Computed values

PBE+D3(BJ) run on Bi2Te3 [#166], freestanding sheet, number of layers: 2 finished: electron affinity = 4.4 eV; vs observed: Bi2Te3 (R-3m): electron affinity 5.2 eV
HSE06 hybrid DFT run on ordered Ga0.2Al0.8Sb [#44], (100) face, 8.7 Å thick layer finished: electron affinity = 3.9 eV
GGA-PBE run on ordered GaP0.2As0.8 [#160], (11-20) face, 6.0 Å thick layer finished: electron affinity = 4.7 eV
GGA-PBEsol run on ordered Sc0.5In0.5N [#141], (001) face, 6.8 Å thick layer finished: electron affinity = 3.8 eV